PBEsol ΔSCF on r2SCAN+rVV10 geometries gives a surface Ni atom (bonded to H and 5 Si, and to Si of the adsorbate; 0.2 Å above the adsorbate-free surface's top heavy atom) beside intact adsorbed SiH2(NMe2)2 on clean NiSi(010) surface (indexed in Pnma with b as the shortest axis) (coverage 0.89 per nm²) (remark: its lab check passed, but had no case like this; the thin slab distorts; the surface is metastable, as it has a lower form) a Ni 2p3/2 binding energy shift relative to the substrate peak of -0.46 eV.